DFT (r2SCAN) run on tetragonal Pb5Bi2OSe in P4/mmm, constrained to the Ba5Bi2OSe lattice finished: average nearest-neighbor distance = 3.094 Å, average distance from the Pb site to its first coordination shell = 3.242 Å